We ran DFT (LDA) on GaBN2 (Pmc21, no. 26) and found that its E_mix (ref. GaN and BN, both P63mc) is 235.5 meV per atom.
We ran PET-OMAD-S (machine-learned potential) on Ga3BN4 (Cm) (remark: doubtful: the cell and its end members may not have kept one structure) and found that its E_mix (ref. GaN and BN, both P63mc) is 239.5 meV per atom.